Formula & Case & Theory & Remark & Result \\
\hline
hydroxylated hexagonal La2O3(0001), with 10.0 OH per nm² & reaction O-TiCl3* + H2O → O-TiCl2(OH)* + HCl (co-reactant's ligand exchange; following O-H* + TiCl4 → O-TiCl3* + HCl; the grafted Ti is bonded to one O and two OH of the surface), 1.20 nm² cell & transition-state theory on rev-vdW-DF2//r²SCAN+rVV10 & r2SCAN+rVV10 missed its lab check on barriers; the barrier may be largely the molecule's release from another site; the products lie above the transition state & log10 of the rate constant of crossing the barrier in s⁻¹ (from the adsorbed state, 400 °C) 7.5 \\
4H-SiC(000$\bar{1}$) with all other surface sites terminated by H & reaction F* + H* → HF(g) (recombinative desorption) at two neighbouring top atoms (C-F and C-H), in-plane supercell area of 0.98 nm² & transition-state theory on HSE06-D3(BJ)//r²SCAN+rVV10 & r2SCAN+rVV10 missed its lab check on barriers; a spin crossing wasn't calculated; its electronic state is in doubt & log10 of the rate constant of crossing the barrier in s⁻¹ (1100 °C) 3.2; log10 of the rate constant of crossing the barrier in s⁻¹ (1350 °C) 5.0; log10 of the rate constant of crossing the barrier in s⁻¹ (1600 °C) 6.4 \\
(101)-oriented alpha-cristobalite SiO$_2$ with a silanol number of 4.9 OH/nm2 (all single silanols) & reaction O-Y(MeCp)2* + H2O → O-Y(MeCp)(OH)* + MeCpH (co-reactant's ligand exchange; following O-H* + Y(MeCp)3 → O-Y(MeCp)2* + MeCpH; the grafted Y is bonded to one O and one OH of the surface), in-plane supercell area of 1.63 nm² & transition-state theory on RPBE//r²SCAN+rVV10 & r2SCAN+rVV10 missed its lab check on barriers & log10 of the rate constant of crossing the barrier in s⁻¹ (from the adsorbed state, 400 °C) 6.8 \\
NH$_2$/NH-terminated β-Si$_3$N$_4$(0001) (6.0 and 6.0 nm⁻², respectively) & etch step (*N)SiF3 + HF(g) + H2O(g) → *NH + H2O(g) + SiF4(g) (HF breaking the last Si-N back bond, with H2O as the proton's relay; once the site has reacted with 2 HF; the site also has a dative bond), surface area of 1.50 nm² per cell & transition-state theory on HSE06-D3(BJ)//r²SCAN+rVV10 & r2SCAN+rVV10 missed its lab check on barriers; the reference surface relaxed to a lower form & log10 of the rate constant of crossing the barrier in s⁻¹ (from the adsorbed state, 25 °C) -9.0; log10 of the rate constant of crossing the barrier in s⁻¹ (from the adsorbed state, 250 °C) 0.3; log10 of the rate constant of crossing the barrier in s⁻¹ (from the adsorbed state, 600 °C) 5.3 \\
adsorbate-free Pt(111) & reaction OMe* + H* → MeOH (ligand's removal by adsorbed hydrogen; following MeOH → OMe* + H*), A = 1.07 nm² per surface cell & transition-state theory on r²SCAN+rVV10 & not checked against measurements; its electronic state is in doubt & log10 of the rate constant of crossing the barrier in s⁻¹ (100 °C) 8.1; log10 of the rate constant of crossing the barrier in s⁻¹ (200 °C) 9.1; log10 of the rate constant of crossing the barrier in s⁻¹ (300 °C) 9.7; log10 of the rate constant of crossing the barrier in s⁻¹ (400 °C) 10.2 \\
Ta(110) at a terrace loading of 0.8 F/nm² & etch step *TaF3 + *F → TaF4(g) (the Ta is an adatom, and takes F from the terrace), surface area of 1.23 nm² per cell & transition-state theory on r²SCAN+rVV10 & not checked against measurements; a higher saddle may lie on the way; its electronic state is in doubt; the products lie above the transition state & log10 of the rate constant of crossing the barrier in s⁻¹ (25 °C) 4.4; log10 of the rate constant of crossing the barrier in s⁻¹ (250 °C) 7.9; log10 of the rate constant of crossing the barrier in s⁻¹ (600 °C) 9.8 \\
otherwise H-covered Si(001)-(2×1) with SB steps (rebonded) & reaction Ge2H6(g) → Ge2H5* + H* (dissociative adsorption) at the two atoms of the upper terrace's last dimer (bare Si and bare Si), A = 4.73 nm² per surface cell & transition-state theory on HSE06-D3(BJ)//r²SCAN+rVV10 & r2SCAN+rVV10 missed its lab check on barriers & log10 of the rate constant of crossing the barrier in s⁻¹ (from the adsorbed state, 800 °C) 11.5; log10 of the rate constant of crossing the barrier in s⁻¹ (from the adsorbed state, 1000 °C) 11.6 \\
Ge(001)-(2×1) with all other surface sites capped by H & reaction SiH2CH3* + H* → SiH2* + CH4(g) (elimination from an adsorbed fragment; the group's CH3 leaves with the other site's H) at the two atoms of one dimer (Ge-SiH2CH3 and Ge-H), A = 2.56 nm² per surface cell & transition-state theory on HSE06-D3(BJ)//r²SCAN+rVV10 & not checked against measurements & log10 of the rate constant of crossing the barrier in s⁻¹ (from the start of the path, 300 °C) -8.9; log10 of the rate constant of crossing the barrier in s⁻¹ (from the start of the path, 400 °C) -5.7; log10 of the rate constant of crossing the barrier in s⁻¹ (from the start of the path, 500 °C) -3.3 \\
ZnF$_2$(110) slab with one more ZnF$_2$ unit & ligand transfer F* + AlCl(CH3)2 → CH3* + AlFCl(CH3), which hands CH3 to the added Zn atom (originally bonded to 5 F), surface area of 1.65 nm² per cell & transition-state theory on RPBE//r²SCAN+rVV10 & r2SCAN+rVV10 missed its lab check on barriers; a higher saddle may lie on the way; a surface atom is also pulled from its site & log10 of the rate constant of crossing the barrier in s⁻¹ (from the adsorbed state, 150 °C) 10.6; log10 of the rate constant of crossing the barrier in s⁻¹ (from the adsorbed state, 250 °C) 11.0; log10 of the rate constant of crossing the barrier in s⁻¹ (from the adsorbed state, 350 °C) 11.3 \\
otherwise H-terminated (110) face of diamond & reaction CH3* → CH2* + H* (decomposition of an adsorbed fragment; the group's H moves to a surface C atom that is bonded to its site) at two bonded surface atoms (C-CH3 and bare C), in-plane supercell area of 1.07 nm² & transition-state theory on RPBE//r²SCAN+rVV10 & r2SCAN+rVV10 missed its lab check on barriers & log10 of the rate constant of crossing the barrier in s⁻¹ (700 °C) 5.2; log10 of the rate constant of crossing the barrier in s⁻¹ (900 °C) 6.6; log10 of the rate constant of crossing the barrier in s⁻¹ (1100 °C) 7.6 \\
AlN(10$\bar{1}$0) surface with one OH on every surface Al atom and one H on every surface N atom & etch step *Al + *OH + HF(g) + HF(g) → *Al-F + HF(g) + H2O(g) (HF turning OH into H2O, with a second HF as the proton's relay), simulation cell of 0.93 nm² & transition-state theory on HSE06-D3(BJ)//r²SCAN+rVV10 & not checked against measurements; the products lie above the transition state; the surface is metastable, as it has a lower form & log10 of the rate constant of crossing the barrier in s⁻¹ (from the adsorbed state, 25 °C) 4.3; log10 of the rate constant of crossing the barrier in s⁻¹ (from the adsorbed state, 250 °C) 7.6; log10 of the rate constant of crossing the barrier in s⁻¹ (from the adsorbed state, 600 °C) 9.3 \\
otherwise clean Si0.5Ge0.5(001)-2×1, strained to the lattice of Si (−2.0%) & reaction SnH2* → SnH* + H* (decomposition of an adsorbed fragment; the group's H moves to a surface Ge atom that is bonded to its site) bridging neighbouring atoms of two dimers in one row (Si and Si), 2.36 nm² cell & transition-state theory on r²SCAN+rVV10 & this method missed its lab check on barriers; a state with two lone dangling bonds may have a lower, spin-polarized form; one random arrangement of the alloy & log10 of the rate constant of crossing the barrier in s⁻¹ (400 °C) 8.8; log10 of the rate constant of crossing the barrier in s⁻¹ (600 °C) 9.7; log10 of the rate constant of crossing the barrier in s⁻¹ (800 °C) 10.3; log10 of the rate constant of crossing the barrier in s⁻¹ (1000 °C) 10.7 \\
hydroxylated monoclinic-phase HfO$_2$ (001), bridging OH site density 7.6 per nm² & reaction O-H* + MgCp2 → O-Mg(C5H5)* + CpH (first ligand exchange), A = 1.06 nm² per surface cell & transition-state theory on rev-vdW-DF2//r²SCAN+rVV10 & r2SCAN+rVV10 missed its lab check on barriers; a higher saddle may lie on the way & log10 of the rate constant of crossing the barrier in s⁻¹ (from the adsorbed state, 100 °C) 10.8; log10 of the rate constant of crossing the barrier in s⁻¹ (from the adsorbed state, 200 °C) 11.1; log10 of the rate constant of crossing the barrier in s⁻¹ (from the adsorbed state, 300 °C) 11.4; log10 of the rate constant of crossing the barrier in s⁻¹ (from the adsorbed state, 400 °C) 11.5 \\
GaP(110) slab, otherwise clean & reaction C2H5* + H* → C2H6(g) (recombinative desorption) at two bonded surface atoms (Ga-C2H5 and P-H), in-plane supercell area of 1.25 nm² & transition-state theory on rev-vdW-DF2//r²SCAN+rVV10 & r2SCAN+rVV10 missed its lab check on barriers; a higher saddle may lie on the way & log10 of the rate constant of crossing the barrier in s⁻¹ (400 °C) 0.5; log10 of the rate constant of crossing the barrier in s⁻¹ (550 °C) 2.7; log10 of the rate constant of crossing the barrier in s⁻¹ (700 °C) 4.2 \\
clean (0001) facet of α-phase Al$_2$O$_3$ & reaction BCl3 → BCl2* + Cl* (dissociative adsorption), A = 1.37 nm² per surface cell & transition-state theory on HSE06-D3(BJ)//r²SCAN+rVV10 & r2SCAN+rVV10 missed its lab check on barriers & log10 of the rate constant of crossing the barrier in s⁻¹ (from the adsorbed state, 100 °C) 11.6; log10 of the rate constant of crossing the barrier in s⁻¹ (from the adsorbed state, 200 °C) 11.9; log10 of the rate constant of crossing the barrier in s⁻¹ (from the adsorbed state, 300 °C) 12.1; log10 of the rate constant of crossing the barrier in s⁻¹ (from the adsorbed state, 400 °C) 12.2 \\